Simulation summary

formula, symmetry, case, theory, largest screened d-shell local moment in the paramagnetic phase [Bohr magnetons], maximum equal-time d-shell moment [Bohr magnetons], quasiparticle mass enhancement 1/Z
TiVSTe3, P3m1, on the lattice of TiTaSTe3, PBEsol+DMFT, 1.599, 2.296, 2.669